orthorhombic MnCuIn2S4 [Pmm2, #25] by GGA-PBEsol => cell volume per atom 21.9 Å^3/atom
HfZrO4 [P-4m2], -1.2% biaxial strain in the (001) plane by GGA-PBEsol (remark: without LO-TO splitting) => maximum zone-center phonon frequency (no LO-TO splitting) 681 cm^-1
hexagonal GaFe2La [P63/mmc, #194] by PET-OMat-S (machine-learned potential) => B0 84 GPa
tetragonal Y3Ag4SbO4S4 [I4mm, #107], lattice parameters set to Ag4Bi3SbO4S4 values by HSE06 => theoretical Eg 2.27 eV
tetragonal Pd6FeHf [P4/mmm, #123] by r²SCAN (remark: not the ground state; doubtful: the average over energy may be far from the value at the Fermi level itself, and can even change the other way) => density of states within about 0.4 eV of the Fermi energy 0.477 states/eV per atom
Ru3CoCu6Al2 [Cm] by r²SCAN => density of states within about 0.4 eV of the Fermi energy 0.530 states/eV per atom, spin polarization P close to the Fermi level -10.72 %, largest on-site spin moment 2.051 μB
Co5Cu3 [R-3m], +0.75% biaxial strain in the (0001) plane by EAM (force field) => E(ε) − E(0) 1.254 meV atom⁻¹, average of the two in-plane principal stresses (tension taken as positive) 2.302 GPa
monoclinic SnZnCu2STe3 [Cm, #8] by r²SCAN => cell volume per atom 26.2 Å^3/atom